DFT results

rock-salt CaO supercell with 8 of its 16 Ca atoms replaced by Ba, one quasi-random cell, stress-free, space group P1, pseudocubic axes a ≤ b ≤ c
functional: DFT (PBEsol)
remark: not checked against measurements
lattice constant a: 5.142 Å
lattice constant b: 5.144 Å
lattice constant c: 5.209 Å
volume per formula unit: 34.44 Å³
largest deviation of a cell angle from 90°: 0.8 degrees

GaN, layered hexagonal, buckling suppressed by constraint, cation-site dopants Li (16.7%) and Ta (16.7%), stress-free, one quasi-random Ga32Li8Ta8N48 cell
functional: DFT-LDA
remark: not checked against measurements
lattice constant a: 3.358 Å
lattice constant c: 4.528 Å

zinc-blende Al₀.₇₅Sc₀.₂₅N co-doped with 4.17% Si on the cation sublattice and 4.17% C on the anion sublattice, stress-free, one quasi-random Al34Sc12Si2C2N46 cell
functional: r2SCAN meta-GGA
remark: not checked against measurements
lattice constant a: 4.496 Å

perovskite-type BaTiO₃ in which bismuth replaces 1 of the barium atoms and scandium replaces 1 of the titanium atoms in 8 formula units, one quasi-random cell, stress-free, space group R3m, pseudocubic axes a ≤ b ≤ c
functional: DFT-LDA
remark: not checked against measurements
lattice constant a: 3.965 Å
lattice constant b: 3.965 Å
lattice constant c: 3.965 Å
volume per formula unit: 62.31 Å³
mean bond angle at the anions that join octahedra: 172.0 degrees
largest deviation of a cell angle from 90°: 0.2 degrees